Formula & Method & Remark & Formation energy when neutral (from bcc Cr, bcc W and α-S) [eV] \\
\hline
Cr on W's site beside a vacancy of S in free-standing monolayer 2H-WS2 & rev-vdW-DF2 & its spin or shape changed in this method; not checked against measurements & 3.47 \\